First-principles data

Formula	Symmetry	Case	Theory	Remark	Result
(NH2 + H)/AlN(10-10) at full coverage (one NH2 atop each surface Al, one H atop each surface N)	-	band of the C-C stretch of CH3 bonded to C (mixed with the rock of CH3 bonded to C; the higher in wavenumber of 2 such; 2 modes per cell) at the reacting site after the step N-H* + Hf(NEtMe)4 → N-Hf(NEtMe)3* + HNEtMe, computational cell 0.9 nm² in area	DFT (PBEsol)	the product may have lower forms	intensity-weighted average harmonic wavenumber 1035 cm-1
α-cristobalite SiO2(101) with 4.9 single silanols per nm²	-	gain peak (mostly the O-H stretch of hydrogen-bonded OH bonded to Si; the higher in wavenumber of 2 such) in the infrared difference spectrum (after less before, reacting groups only, field normal to the surface, 20 cm-1 line width) of the step Ru(chd)(CO)3 → Ru(chd)(CO)2* + CO (chd = 1,3-cyclohexadiene), 1.6 nm² cell	r2SCAN+rVV10	such values missed their lab check in r2SCAN+rVV10; the product may have lower forms	vibrational frequency in the harmonic approximation 3758 cm-1
hafnium(IV) oxide	#29	(Si_Hf–Ta_Hf) defect complex, charge +1, C1 symmetry, local vibrational mode: the highest of 3	PBEsol at r2SCAN's lattice	its lab check passed, but had no case like this; the structure may be metastable in r2SCAN	vibrational frequency in the harmonic approximation 815 cm-1
zinc-blende GaAs	F-43m	Se on As's site next to interstitial H, charge 0, C3v symmetry, local vibrational mode: the 2nd highest of 2, a bend or wag of H across its bond to Ga, 2-fold degenerate	PBEsol at r2SCAN's lattice	-	harmonic wavenumber for a supercell of 64 lattice sites with single-k-point sampling 670 cm-1
Ru(0001), with a quarter layer of O in hcp hollows (2×2)	-	band of the C-H stretch of CH3 bonded to N (the highest in wavenumber of 3 such; 3 modes per cell) at the reacting site after the step Ti(NMe2)4 → Ti(NMe2)3* + NMe2*, 1.0 nm² cell	r2SCAN+rVV10	such values missed their lab check in r2SCAN+rVV10; the product may have lower forms	intensity-weighted average harmonic wavenumber 2984 cm-1; Morse-corrected vibrational frequency 2829 cm-1; harmonic wavenumber after deuteration (H → D) 2184 cm-1
β-Si3N4(0001) with 6.0 NH2 and 6.0 NH per nm²	-	band of the symmetric C-H stretch of CH3 bonded to O (2 modes per cell) at the reacting site after the step N-H* + Si(nPr)(OMe)3 → N-Si(nPr)(OMe)2* + MeOH, 1.5 nm² cell	DFT (PBEsol)	such values missed their lab check in r2SCAN+rVV10; the product may have lower forms	intensity-weighted average harmonic wavenumber 2907 cm-1
adsorbate-free Rh(111)	-	band of the antisymmetric Rh-C stretch of C bonded to O and three Rh (mixed with the skeletal bend at C bonded to O and three Rh; one mode per cell) at the reacting site after the step Ni(CO)4 → Ni(CO)3* + CO*, computational cell 1.0 nm² in area	DFT (PBEsol)	such values missed their lab check in r2SCAN+rVV10; the product may have lower forms	vibrational frequency in the harmonic approximation 322 cm-1
hydroxylated hexagonal La2O3(0001) at a coverage of 10.0 OH per nm²	-	band of the symmetric La-O stretch of OH bonded to Hf and two La (mixed with the skeletal bend at Hf bonded to three Cl and three O; one mode per cell) at the reacting site after the step O-H* + HfCl4 → O-HfCl3* + HCl, computational cell 1.2 nm² in area	DFT (PBEsol)	such values missed their lab check in r2SCAN+rVV10; one of several forms of this termination; the product may have lower forms; less sure, as it couples to atoms that were held	vibrational frequency in the harmonic approximation 307 cm-1
amorphous InGaZnO4 with 6.9 OH per nm²	-	band of the bend of OH bonded to Ga (the higher in wavenumber of 2 such; one mode per cell) at the reacting site after the step O-GaMe2* + H2O → O-GaMe(OH)* + CH4 (earlier: GaMe3 binds at O-H and loses Me as CH4), 1.2 nm² cell	DFT (PBEsol)	such values missed their lab check in r2SCAN+rVV10; one small patch, and a learned potential made the glass; the product may have lower forms	vibrational frequency in the harmonic approximation 912 cm-1
clean Si(001)-(2×1) surface	-	band of the rock of GeH2 bonded to Ge (mixed with the wag of H bonded to Ge and Si; rock of GeH2 bonded to two Ge; one mode per cell) at the reacting site after the step Ge2H6(g) → Ge2H5* + H* (at the two atoms of one dimer (bare Ge and bare Ge)), computational cell 2.4 nm² in area	rev-vdW-DF2	the product may have lower forms	vibrational frequency in the harmonic approximation 412 cm-1
wurtzite GaN	P63mc	Sc on Ga's site next to interstitial N, charge 0, C1 but nearly Cs symmetry, local vibrational mode: the 3rd highest of 3, in a phonon gap	PBEsol at r2SCAN's lattice	its lab check passed, but had no case like this	vibrational frequency in the harmonic approximation 388 cm-1
hydroxylated α-Al2O3(0001) surface with 15.3 bridging OH groups per nm²	-	band of the O-H stretch of hydrogen-bonded OH bonded to two Al and Ti (the higher in wavenumber of 2 such; one mode per cell) at the reacting site after the step O-SiMe3* + TiCl4 → O-TiCl3* + SiMe3Cl (earlier: SiMe3(NMe2) binds at O-H and loses NMe2 as HNMe2), computational cell 1.4 nm² in area	r2SCAN+rVV10	such values missed their lab check in r2SCAN+rVV10; the product may have lower forms	vibrational frequency in the harmonic approximation 3511 cm-1; harmonic wavenumber after deuteration (H → D) 2558 cm-1
cubic boron monoarsenide	#216	(As_B–H_i) defect complex, charge -1, C3v symmetry, local vibrational mode: the highest of 2, mainly a stretch of As-H	DFT (r2SCAN)	-	vibrational frequency in the harmonic approximation 1855 cm-1; harmonic wavenumber for a supercell of 64 lattice sites with single-k-point sampling 1824 cm-1; ω_harm (defect H → D) 1317 cm-1
zincblende indium monophosphide	-	(N_P–V_P) defect complex, charge +1, C1 symmetry, local vibrational mode: the 3rd highest of 3	PBEsol at r2SCAN's lattice	the structure may be metastable in r2SCAN	harmonic wavenumber for a supercell of 64 lattice sites with single-k-point sampling 379 cm-1
4H-carborundum	#186	Mg_Si, 4H polytype, charge -1, nearly C3v symmetry, local vibrational mode: the highest of 4, mostly of atoms other than the defect's Mg, in a phonon gap	PBEsol at r2SCAN's lattice	its lab check passed, but had no case like this	harmonic wavenumber for a supercell of 96 lattice sites with single-k-point sampling 690 cm-1
adsorbate-free Ir(111)	-	band of the bend of CH bonded to two C and Ru (the 5th highest in wavenumber of 5 such; 3 modes per cell) at the reacting site after the step Ru(EtCp)2 → C14H17Ru* + H* (Ru(EtCp)2 dissociates at a C-H bond of an ethyl's CH3), computational cell 1.0 nm² in area	rev-vdW-DF2	such values missed their lab check in r2SCAN+rVV10; the product may have lower forms	intensity-weighted average harmonic wavenumber 797 cm-1